First-principles data

crystal; space group; case; method; result
Cd2NF; #166; under uniaxial strain of +1.5% in the [0001] direction, other dimensions fixed; RPBE; "density of states within about 0.2 eV of the Fermi level 0.128 states/eV per atom; energy relative to the unstrained cell 0.832 meV/atom; uniaxial stress, positive in tension 1.405 GPa"
Ni3Zn3In2; #25; -; vdW-DF-cx; density of states within about 0.2 eV of the Fermi level 0.511 states/eV per atom
BaYMn2O5; #123; non-spin-polarized; DFT-LDA; density of states within about 0.2 eV of the Fermi level 1.262 states/eV per atom
Sn; #148; -; DFT (PBE); "density of states within about 0.2 eV of the Fermi level 0.218 states/eV per atom; energy relative to the diamond structure 75.79 meV/atom"
LiYAgP2; #47; -; DFT (PBE); density of states within about 0.2 eV of the Fermi level 0.387 states/eV per atom
Pd4AuCuSn2; #38; -; DFT (PBE); density of states within about 0.2 eV of the Fermi level 0.405 states/eV per atom
TaRu2Al; P4/mmm; -; LAK; "density of states within about 0.2 eV of the Fermi level 0.188 states/eV per atom; mean Fermi velocity 4.826 10⁵ m/s"
IrCoPdSi6; #156; pressure: 4.5 GPa; DFT-LDA; density of states within about 0.2 eV of the Fermi level 0.236 states/eV per atom